Calculated properties

formula  space group  system  theory  remark  result
Be1 Hg1 Mg2 Te6 Zn2  C2  [100], [010] shear strain component = +4.5%  DFT (PBEsol)  doubtful  orientationally averaged electronic relative permittivity εr,∞ 8.344; isotropically averaged refractive index n(λ → ∞) 2.889
Al3PAsSb  C2221  at 4.5 GPa  DD-RSH-CAM  -  theoretical minimum direct band gap 1.751 eV